First-principles data

gadolinium copper oxide (space group I4/mmm, #139), (103) surface, half a plane of O termination above O and Gd
functional: r2SCAN
outward displacement of the outermost O atoms relative to the slab centre: -0.38 Å

nickelous oxalate (space group P2₁/c, #14), (001) surface, O termination above O and C
functional: r²SCAN+U
outward displacement of the outermost O atoms relative to the slab centre: -0.01 Å

tetragonal CuSrO₂, (001) surface, half a plane of CuO₂ termination above Sr
functional: r2SCAN
outward displacement of the outermost Cu atoms relative to the slab centre: -0.03 Å
outward displacement of the outermost O atoms relative to the slab centre: -0.33 Å

ZrNiGa2 (space group I4mm), (110) surface, ending in half a plane of Ni2Ga4 over Zr
functional: r2SCAN
outward displacement of the outermost Ni atoms relative to the slab centre: -0.42 Å
outward displacement of the outermost Ga atoms relative to the slab centre: -0.11 Å